Calculated properties

| formula | space group | system | theory | remark | result |
|---|---|---|---|---|---|
| hexagonal tungsten rhenium telluride (WReTe$_{4}$) | P-6m2 | at a pressure of 3 GPa | rev-vdW-DF2 | - | D(E) averaged from about 0.2 eV below to about 0.2 eV above E$_{F}$ 0.623 states/eV per atom |
| CoCu3Al5 | P2/m | at 2 GPa | DFT-PBEsol | - | net magnetic moment μ 0.05 Bohr magnetons per atom |
| hexagonal indium gallium aluminum oxide (In$_{2}$GaAlO$_{6}$) | P-6m2 | +1.5% [0001] uniaxial strain | SevenNet-0+D3(BJ) (machine-learned potential) | - | V/N 11.5 A^3/atom |
| erniggliite (Tl$_{2}$As$_{2}$SnS$_{6}$) | - | biaxially strained by -2.4% in the (0001) plane | DFT-PBE | doubtful | hole conductivity effective mass (directional harmonic mean) 1.506 m₀ |
| hexagonal tantalum niobium carbide (TaNbC$_{2}$) | P-6 | - | PET-MAD-S 1.6 (machine-learned potential) | - | B$_{0}$ 264 GPa |
| tetragonal intermetallic LuTaPtZn | P4mm | in the ScTaPtZn lattice | DFT-PBE | - | D(E) averaged from about 0.2 eV below to about 0.2 eV above E$_{F}$ 0.658 states/eV per atom; average v$_{F}$ 3.934 10⁵ m/s |
| B2 TiRu | Pm-3m | -1.2% uniaxial strain along [110] | DFT-PBE | - | mass density 8.505 g cm⁻³; mean distance to the closest neighbouring atom 2.648 Å; minimum first-shell coordination distance d$_{min}$ of Ru 2.648 Å; maximum first-shell bond length around ruthenium 2.679 Å; mean transverse normal strain 0.379 % |
| monoclinic silver titanium fluoride (Ag$_{5}$Ti$_{2}$F$_{13}$) | C2/m | +1.5% (001) biaxial strain, out-of-plane dimension fixed | DFT-PBEsol | - | mean distance to the closest neighbouring atom 2.066 Å; minimum first-shell coordination distance d$_{min}$ of Ag 2.360 Å; maximum first-shell bond length around silver 2.728 Å |
| monoclinic Ag$_{2}$Sb$_{2}$S$_{3}$Te$_{3}$ | Cm | - | LAK | doubtful: it includes the strain energy of another functional's geometry | formation energy from the elements -0.06 eV/atom |
| rhombohedral Cd$_{5}$S$_{4}$Se | R3m | biaxially strained by +0.8% in the (10-10) plane | Stillinger-Weber (force field) | - | E(ε) − E(0) 1.279 meV per atom; mean biaxial stress (tension positive) 0.995 GPa |
| hexagonal potassium lithium selenide (K$_{5}$LiSe$_{3}$) | P-62m | - | DFT-PBEsol | without LO-TO splitting | highest Γ-point phonon frequency 396 cm^-1 |
| 1T-SnSSe | - | biaxially strained by +0.5% in the (0001) plane | DFT (LDA) | - | hole conductivity effective mass (directional harmonic mean) 0.601 m₀ |